At the PBEsol+DMFT at 600 K, paramagnetic level, KCuFeO2F2 [P4/nmm, tetragonal] (double counting: following, kelvin: 600) shows an Eg (DMFT, paramagnetic) of 2.0 eV, a largest long-lived local moment along one axis in paramagnetic DMFT of 4.78 Bohr magnetons and a largest DMFT instantaneous local moment m_inst along the spin quantisation axis of 4.80 Bohr magnetons. According to r2SCAN+DMFT at 600 K with a fixed double counting, paramagnetic, Na2CuCoSe2 [Pmma, orthorhombic] (double counting: fixed, bands: r2scan, kelvin: 600) has an Eg (DMFT, paramagnetic) of 1.2 eV, a largest long-lived local moment along one axis in paramagnetic DMFT of 1.88 Bohr magnetons and a largest DMFT instantaneous local moment m_inst along the spin quantisation axis of 1.94 Bohr magnetons. According to PBEsol+DMFT at 600 K with a fixed double counting, paramagnetic, NiPd3Cu2 [P-3m1, trigonal] (double counting: fixed, bands: pbesol, kelvin: 600) has an Eg (DMFT, paramagnetic) of 0.0 eV, a DMFT mass enhancement of 2.02, a γ_DMFT per f.u. of 48.9 mJ/(mol K²), a largest long-lived local moment along one axis in paramagnetic DMFT of 0.67 Bohr magnetons and a largest DMFT instantaneous local moment m_inst along the spin quantisation axis of 1.07 Bohr magnetons. At the PBEsol+DMFT at 600 K with a fixed double counting, paramagnetic level, LiFe6P4 [P-6m2, hexagonal] (double counting: fixed, kelvin: 600) shows an Eg (DMFT, paramagnetic) of 0.0 eV, a DMFT mass enhancement of 2.10, a γ_DMFT per f.u. of 64.5 mJ/(mol K²), a largest long-lived local moment along one axis in paramagnetic DMFT of 1.00 Bohr magnetons and a largest DMFT instantaneous local moment m_inst along the spin quantisation axis of 1.95 Bohr magnetons.